Simulation summary

* Cs2MgSe2 (cesium magnesium selenide) (space group Ibam, no. 72), (110) face: r2SCAN+rVV10 surface energy γ 0.27 J/m2